Computed values

GGA-PBEsol gives a neutral Sc vacancy (3-fold site) in Sc3P2Bi [P63/mmc] (36-atom cell, from the pure elements) a formation energy of 3.46 eV.

HSE predicts that tetragonal BaMg6Al2 intermetallic [P4/mmm] has a heat of formation of -0.09 eV/atom.

HSE06+D3 gives orthorhombic SiTe [Cmc21] a lattice constant a of 3.815 angstrom, a unit cell dimension b of 14.96 angstrom, a cell parameter along the c axis of 4.051 angstrom, a density of 4.473 g cm⁻³, a mean nearest-neighbour distance of 2.445 angstrom and a mean interlayer distance of 7.479 angstrom.

r²SCAN gives W on the Mo site (W_Mo) in lacunar spinel Mo4GaS8 [F-43m] (6.25% W doping) (remark: doubtful) a net spin magnetic moment per cell of 3.981 μ_B.

HSE gives the (010) facet of monoclinic BaPt2AsSb [P21/m] (slab thickness = 4.6 Å) (remark: doubtful) a near-Fermi-level density of states (DOS, window half-width ≈ 0.2 eV) of 0.350 states/eV per atom.

DFT-LDA gives Pb on the In site (Pb_In) in triclinic indium gallium antimonide (InGa5Sb6) [P1] (on 1 of 4 sublattice sites) (remark: doubtful: it includes the strain energy of another functional's geometry) a substitution energy of 0.80 eV.

DSH gives a neutral Cs-on-Rb antisite in CsRbPtC2 [P3m1] (30-atom cell) a computed largest energy gap near the Fermi level of 2.756 eV and a computed HOMO-LUMO gap of 2.756 eV.

PET-OMAD-S (machine-learned potential) gives Zr on the La site (Zr_La) in tetragonal LaIrAl6 intermetallic [P4/mmm] (on 1 of 4 sublattice sites) a substitution energy of 0.95 eV.

DFT-LDA predicts that a neutral vacancy on the Ni sublattice (V_Ni) (10-fold site) in orthorhombic nickel tin antimonide (Ni8Sn2Sb) [Immm] (33-atom supercell) has a near-Fermi-level density of states (DOS, window half-width ≈ 0.4 eV) of 0.790 states/eV per atom.

r2SCAN+D3(BJ) gives Au on the In site (Au_In) in beta-InSe (on 1 of 16 sublattice sites) a lattice constant a of 4.055 angstrom, a cell parameter along the c axis of 16.60 angstrom, a mean dopant-site bond length (CN = 4) of 2.571 angstrom and a ΔV/V (per-atom volumes) of -0.902 %.

GGA-PBEsol predicts that orthorhombic FeCo5Al6 intermetallic [Cmmm] has a cell volume per atom of 11.3 Å³/atom.

HSE03 predicts that the (100) surface of Mn2Zr2CGe2 [I4/mmm] (9.5 Å film) has an E_vac − E_F of 4.00 eV.

HSE06+D3 predicts that a 2D slab of monoclinic TeO3 [C2/m] (2-layer-thick film) has a cleavage energy E_cl of 0.23 J/m^2.

AM05 predicts that rhombohedral copper gallium tin oxide (CuGaSn2O6) [R3] has a near-Fermi-level density of states (DOS, window half-width ≈ 0.4 eV) of 0.625 states/eV per atom.

MACE-MPA-0 (machine-learned potential) predicts that monoclinic MgHg2STeSe [Cm] has a compression modulus of 34 GPa.

r²SCAN gives a neutral W vacancy in TiWMoAl [F-43m] (32-atom cell, from the pure elements) a formation energy of 1.84 eV.

GGA-PBEsol gives As on the O site (As_O) (site 3 of 3) in triclinic lanthanum tin oxide (La3SnO3) [P-1] (on 1 of 12 sublattice sites) a near-Fermi-level density of states (DOS, window half-width ≈ 0.4 eV) of 0.227 states/eV per atom.

MACE-MPA-0 (machine-learned potential) gives Zr on the Ga site (Zr_Ga) in L21 FeCo2Ga (on 1 of 8 sublattice sites) a substitution energy of 0.96 eV.

DFT-LDA predicts that U3Au3Sn4 [I-43d] (remark: not the ground state) has a near-Fermi-level density of states (DOS, window half-width ≈ 0.4 eV) of 2.274 states/eV per atom, a spin polarisation near the Fermi level of 77.47 % and a highest spin magnetic moment among all atomic sites of 1.644 μ_B.

r²SCAN predicts that Ag on the Nb site (Ag_Nb) in rhombohedral KNbO3 [R3m] (on 1 of 7 sublattice sites) has a lattice constant a of 5.649 angstrom, a cell parameter along the c axis of 6.921 angstrom, a mean dopant-site bond length (CN = 6) of 2.025 angstrom and a ΔV/V (per-atom volumes) of -2.013 %.

N12-SX predicts that Mg4Ge2SnSiN8 [C2] has a computed bandgap of 3.94 eV.

HSE predicts that a (110) slab of Ta4WMo intermetallic (thickness of about 9 Å, with substitution of the outermost W by Cr) has a near-Fermi-level density of states (DOS, window half-width ≈ 0.2 eV) of 0.605 states/eV per atom and a spin polarisation near the Fermi level of -5.89 %.

r²SCAN predicts that Sn on the Mn site (Sn_Mn) in Heusler Co2MnGa [Fm-3m] (on 1 of 8 sublattice sites) has a lattice constant a of 5.729 angstrom, a mean dopant-site bond length (CN = 8) of 2.514 angstrom and a ΔV/V (per-atom volumes) of 2.719 %.

HSE gives Zr on the W site (Zr_W) (site 2 of 2) in triclinic hafnium tungsten carbide (HfW3C4) [P-1] (on 1 of 12 sublattice sites) (remark: doubtful: the cells may differ in a second way, such as a distortion that only some of them made, so their differences needn't come from the stated change) a near-Fermi-level density of states (DOS, window half-width ≈ 0.4 eV) of 0.219 states/eV per atom.

r²SCAN predicts that Cu on the Ni site (Cu_Ni) (site 1 of 4) in monoclinic MgSc3Ni8 intermetallic [Cm] (on 1 of 24 sublattice sites) has a near-Fermi-level density of states (DOS, window half-width ≈ 0.4 eV) of 0.776 states/eV per atom.

GAM predicts that a neutral Zn-on-Ag antisite (site 1 of 5) in Ag12Zn3Ga [P4/mmm] (32-atom cell, from the pure elements) (remark: doubtful: it includes the strain energy of another functional's geometry) has a formation energy of -0.19 eV.

GGA-PBEsol gives a (110) film of TiRuIrAl (about 11 Å thick, with Tl for the outermost Al) an E_vac − E_F of 4.38 eV.

r²SCAN gives a neutral Sb antisite on the Se site (Sb_Se) (site 1 of 2) in monoclinic La4SnSbSe2 [P2/m] (32-atom supercell) a near-Fermi-level density of states (DOS, window half-width ≈ 0.4 eV) of 0.287 states/eV per atom.

rVV10 predicts that a neutral vacancy on the Sn sublattice (V_Sn) (site 2 of 2) in trigonal zirconium tin selenide (ZrSn4Se10) [P-3m1] (45-atom supercell) (remark: doubtful) has a net spin magnetic moment per cell of 0.222 μ_B and a highest spin magnetic moment among all atomic sites of 0.057 μ_B.

r²SCAN gives the (110) facet of tetragonal Hf4ZrRh intermetallic [P4/mmm] (slab thickness = 6.8 Å) a mean nearest-neighbour distance of 2.862 angstrom, an extent of the slab's atomic coordinates along the surface normal of 4.471 angstrom and a shortest nearest-neighbor distance of 2.693 angstrom.

GGA-PBEsol gives the (110) facet of tetragonal Nb5Mn4Ru intermetallic [P4/mmm] (slab thickness = 6.5 Å) an E_vac − E_F of 4.57 eV.

HSE predicts that La on the Ca site (La_Ca) (next to 3 Ba, 1 Ca and 4 Sr) in rhombohedral Ba2Sr2Ca3 intermetallic [R-3m] (on 1 of 12 sublattice sites) has a near-Fermi-level density of states (DOS, window half-width ≈ 0.4 eV) of 1.206 states/eV per atom.